{"compound": "La2SbTe", "space_group": "Pmmn, No. 59", "method": "r2SCAN+rVV10", "worst-axis resistivity scaling figure of merit ρ0 × λ [×10⁻¹⁶ Ω m²]": 24.9}
{"compound": "ZnNi12Si3", "space_group": "P4/mmm, No. 123", "method": "r2SCAN", "worst-axis resistivity scaling figure of merit ρ0 × λ [×10⁻¹⁶ Ω m²]": 28.8, "spin polarization P of the electric current [%]": 17}
{"compound": "SnInCu", "space_group": "C2/m, No. 12", "method": "r2SCAN", "worst-axis resistivity scaling figure of merit ρ0 × λ [×10⁻¹⁶ Ω m²]": 13.9}
{"compound": "Mg2PtAl6", "space_group": "P-3m1", "method": "r2SCAN", "worst-axis resistivity scaling figure of merit ρ0 × λ [×10⁻¹⁶ Ω m²]": 18.8}
{"compound": "Ce5Hf2O12", "space_group": "C2/m", "method": "r2SCAN+U", "worst-axis resistivity scaling figure of merit ρ0 × λ [×10⁻¹⁶ Ω m²]": 322, "spin polarization P of the electric current [%]": 100}
{"compound": "Pd4CaSrGe2", "space_group": "P-6m2, No. 187", "method": "r2SCAN", "worst-axis resistivity scaling figure of merit ρ0 × λ [×10⁻¹⁶ Ω m²]": 39.2}
{"compound": "Sb4Te2Se", "space_group": "R-3m, No. 166", "method": "r2SCAN+rVV10", "worst-axis resistivity scaling figure of merit ρ0 × λ [×10⁻¹⁶ Ω m²]": 830}
{"compound": "RhPt5Sn2", "space_group": "Pbam", "method": "r2SCAN", "worst-axis resistivity scaling figure of merit ρ0 × λ [×10⁻¹⁶ Ω m²]": 25.4}
{"compound": "CoTa2Ti2", "space_group": "I4/mmm, No. 139", "method": "r2SCAN", "worst-axis resistivity scaling figure of merit ρ0 × λ [×10⁻¹⁶ Ω m²]": 40.6}
{"compound": "Sc5SeS4", "space_group": "R-3m, No. 166", "method": "r2SCAN", "worst-axis resistivity scaling figure of merit ρ0 × λ [×10⁻¹⁶ Ω m²]": 16.0}
{"compound": "PdIrLa4Te2", "space_group": "P2/m, No. 10", "method": "r2SCAN+rVV10", "worst-axis resistivity scaling figure of merit ρ0 × λ [×10⁻¹⁶ Ω m²]": 27.4, "spin polarization P of the electric current [%]": -14}
{"compound": "InBa2", "space_group": "I4/mmm, No. 139", "method": "r2SCAN", "worst-axis resistivity scaling figure of merit ρ0 × λ [×10⁻¹⁶ Ω m²]": 88.5}